First-principles data

We ran DFT-PBEsol on Ge5Sn (I-4m2) and found that its density is 5.399 g/cm³, its mean distance to the nearest neighbour is 2.502 Å, its lattice constant a is 4.114 Å, its lattice constant c is 17.51 Å and its mean distance from the Sn site to its 4 nearest neighbours is 2.606 Å. When I4 S1 Se1 (Cmmm, No. 65) (P = 0.5 GPa) is calculated with PBE0@PBE, the calculated smallest direct gap is 2.139 eV. We ran DFT-PBEsol on a sheet of Hf2ZrTi2S10 (+0.5% uniaxial strain in its plane, at right angles to a shortest lattice vector) and found that its transverse strain in the plane is -0.100 %. When Mo1 S2 Se2 W1 (P-6m2, No. 187) is calculated with PBE+D3(BJ), the density is 7.493 g/cm³, the mean distance to the nearest neighbour is 2.467 Å, the lattice constant a is 3.211 Å, the lattice constant c is 12.46 Å and the mean distance from the W site to its 6 nearest neighbours is 2.420 Å. We ran PW91 on PdIrGe (P63/mmc) and found that its density of states within about 0.2 eV of the Fermi level is 0.584 states/eV per atom. We ran DFT-PBEsol on Hf1 O6 Pb2 Zr1 (P4mm, No. 99) and found that its volume is 14.3 Å³/atom. When Cd3 Mg1 O4 (P3m1, No. 156) is calculated with HSE06@PBE, the calculated band gap is 1.44 eV. We ran rSCAN on Ge1 Sn1 (Imm2, No. 44) and found that its volume is 29.0 Å³/atom.